Simulation summary

Formula & Case & Functional & Remark & Result \\
\hline
gaseous MoO2(SiCl3)I & - & ωB97X-D3(BJ) & a species has a lower, rearranged form & dipole moment μ 1.90 D \\
gaseous Hf(CH3O)2(OH)2 & - & ωB97X-D3(BJ) & - & dipole moment μ 0.10 D \\
gaseous Ta(CH3)2F3 & - & ωB97X-D3(BJ) & - & dipole moment μ 1.72 D \\
gaseous WO(CH3CH2O)F3 & - & ωB97X-D3(BJ) & - & dipole moment μ 4.33 D \\
gaseous Ti(PH2)Cl3 & - & ωB97X-D3(BJ) & - & dipole moment μ 0.86 D \\
gaseous Cu3(C5BrF6N2)3 (C5BrF6N2 has SMILES FC(F)(F)c1n[n-]c(C(F)(F)F)c1Br) & from the crystal with space group P21/c, Z = 8 per primitive cell, ordered model of the disordered structure & rev-vdW-DF2 & - & dipole moment μ 0.08 D; average Cu–N bond length 1.855 Å \\
gaseous Co(CH3O)Cl & - & ωB97X-D3(BJ) & - & dipole moment μ 2.95 D \\
gaseous Zr(N(CH3)2)3I & - & ωB97X-D3(BJ) & - & dipole moment μ 3.95 D \\
gaseous P(iPr)3 & name: triisopropylphosphine & ωB97M-V without VV10//ωB97X-D3(BJ) & - & μ 1.30 D \\
gaseous IrH(hfac)(CH3)(CO) & hfac: hexafluoroacetylacetonate & ωB97X-D3(BJ) & - & dipole moment μ 0.55 D \\
gaseous Ta(NH2)Br4 & - & ωB97X-D3(BJ) & - & dipole moment μ 2.25 D \\
gaseous Y(NMe2)2(OH) & name: bis(dimethylamido)(hydroxo)yttrium & ωB97M-V without VV10//ωB97X-D3(BJ) & - & μ 0.39 D \\
gaseous PH2SiF3 & - & ωB97X-D3(BJ) & - & dipole moment μ 1.86 D \\
gaseous WBr2I3 & - & ωB97X-D3(BJ) & - & dipole moment μ 1.15 D \\
isolated neutral Ta–Pb atom pair & lowest electronic state found, positive when Pb carries the partial positive charge & scalar-relativistic r2SCAN & - & electric dipole moment at an internuclear distance of 1 Å -5.48 D; electric dipole moment at an internuclear distance of 1.1 Å -5.79 D; electric dipole moment at an internuclear distance of 1.2 Å -3.38 D; electric dipole moment at an internuclear distance of 1.3 Å -3.52 D; electric dipole moment at an internuclear distance of 1.4 Å -3.32 D; electric dipole moment at an internuclear distance of 1.5 Å -2.94 D \\
gaseous Ru(OSi(OSiH3)3)Cp(CO)2 & - & ωB97X-D3(BJ) & - & dipole moment μ 5.87 D \\
gaseous Mg(C11H25N2Si)2 (C11H25N2Si has SMILES CC(C)[N-][Si](C)(C)CN1CCCCC1) & from the P21/c structure with 4 formula units per primitive unit cell & rev-vdW-DF2 & - & dipole moment μ 4.00 D; average Mg–N bond length 2.124 Å \\
gaseous Si(CH2CH3)2(CH3)2 & - & ωB97X-D3(BJ) & - & dipole moment μ 0.06 D \\
gaseous BH2(NiPr2) & name: (diisopropylamino)borane & ωB97M-V without VV10//ωB97X-D3(BJ) & - & μ 2.01 D \\
gaseous MoO2(CH3N(CH3)NH)F & - & ωB97X-D3(BJ) & - & dipole moment μ 6.31 D \\
gaseous La(C9H15O2)3(bipy) (C9H15O2 has SMILES CC(C)C(=O)C=C([O-])C(C)C) & from the solid, SG P-1, 4 formula units in the primitive cell, packing transferred from the Er analogue (hypothetical) & rev-vdW-DF2 & - & dipole moment μ 6.29 D; average La–O bond length 2.452 Å; average La–N bond length 2.740 Å \\
gaseous CoH(OH)Cl2 & - & ωB97X-D3(BJ) & a species has a lower, rearranged form & dipole moment μ 2.14 D \\
gaseous IrO(Me-amd)(CO) & Me-amd: N,N'-dimethylacetamidinate & ωB97X-D3(BJ) & - & dipole moment μ 5.66 D \\
gaseous Sn(OH)3Cl & - & ωB97X-D3(BJ) & - & dipole moment μ 1.33 D \\